trigonal MgZn5O6 in P3m1, +2% (0001) biaxial strain, out-of-plane dimension fixed; PET-OMat-S (machine-learned potential); energy relative to the unstrained cell: 8.656 meV/atom; mean in-plane stress, positive in tension: 5.435 GPa
rhombohedral Al3GaS6 in R3, uniaxial strain ε = +2.25% along [0001]; GGA-PBE; energy relative to the unstrained cell: 4.110 meV/atom; uniaxial stress, positive in tension: 3.293 GPa
MnCuCd2 in P4/mmm, +2.4% biaxial strain in the (001) plane; MACE-MPA-0 (machine-learned potential); energy relative to the unstrained cell: 3.083 meV/atom; mean in-plane stress, positive in tension: 1.053 GPa
trigonal Ga2TeSe in P-3m1, under biaxial strain of -1% in the (0001) plane; PBE+D3(BJ); energy relative to the unstrained cell: 1.852 meV/atom; mean in-plane stress, positive in tension: -1.002 GPa
trigonal ZrNbN2 in P3m1, shear strain of +2.25% between the [1-100] and [0001] directions; GGA-PBE (remark: doubtful: it includes the strain energy of another functional's geometry); energy relative to the unstrained cell: 0.873 meV/atom
orthorhombic MgCdF4 in Cmmm, under biaxial strain of +1.5% in the (010) plane; GGA-PBEsol; energy relative to the unstrained cell: 3.754 meV/atom; mean in-plane stress, positive in tension: 3.386 GPa
tetragonal CdHgTe2 in P-4m2, +2% (100) biaxial strain, out-of-plane dimension fixed; SevenNet-0+D3(BJ) (machine-learned potential); energy relative to the unstrained cell: 7.390 meV/atom; mean in-plane stress, positive in tension: 1.606 GPa
AgF in Pm-3m, -1% biaxial strain in the (001) plane; SCAN; energy relative to the unstrained cell: 1.335 meV/atom; mean in-plane stress, positive in tension: -1.099 GPa